Computed values

At the HSE06 ΔSCF on r2SCAN+rVV10 geometries level, a Ni atom (in CHNiO2; bonded to 2 O and C, and to 2 O of the surface) of the adsorbed product of the step O-Ni(C5H5)* + HCOOH → O-Ni(O2CH)* + CpH (earlier: NiCp2 binds at O-H and loses Cp as CpH) on (101) surface of α-cristobalite SiO2 with a single-silanol density of 4.9 nm⁻² (coverage 0.61 per nm²) (remark: not checked against measurements; the product may have lower forms; less sure, as electrons probably drifted into a level that the hole pulls down; about the mean of a spin-split line; functionals disagree widely; less sure for a transition metal in a compound) shows a nickel 2p3/2 core-electron binding energy shift (ΔCEBE) from Ni bonded to 4 C in gaseous Ni(CO)4 of 1.15 eV.

According to HSE06, a Cr dopant on a Ga site in wurtzite gallium nitride (P6_3mc) (charge -1, spin 2, about C3v symmetry, nucleus: Ga with 4 N at 1.89 to 1.96 Å, 3.2 Å from the atom with the most spin, mean of 6 alike) (remark: the isotropic part lacks core polarization) has a ⁶⁹Ga principal hyperfine coupling constant (smallest in magnitude) of 12.9 MHz, a gallium-69 hyperfine parameter along the principal axis of second-strongest coupling of 14.6 MHz and a ⁶⁹Ga principal hyperfine coupling constant (largest in magnitude) of 15.3 MHz.

At the HISS level, substitutional S on the O site near the interface of amorphous HfO2 on monolayer MoS2 (1.4 Å into the amorphous HfO2 from interface 2, at a site bonded to 4 Hf) (remark: one site in one model; a metastable level in HSE06; includes a wider rearrangement of the stack; not converged with the cell's size; the same calculation in HSE06 missed its lab check) shows a +2/+1 transition energy above the valence-band top of single-layer MoS2 of 2.11 eV.

At the r²SCAN level, polar orthorhombic (Pca21) HfO2 with K on 6.25% of the cation sites and compensating vacancies on 4.69% of the O sites (stress-free, one quasi-random Hf30K2O61 cell) (remark: not checked against measurements; the polar phase is strongly distorted) shows a mean electronic dielectric constant of 4.56.